1. monoclinic GaTe in C2/m: derived from AMSET without the carriers' screening of phonons (r2SCAN's bands fitted to HSE06's, with spin-orbit coupling), and from the phonons' Boltzmann equation (r2SCAN+rVV10) dimensionless figure of merit at 600 K, optimized over hole concentration, with the phonon thermal conductivity scaled from 300 K 0.25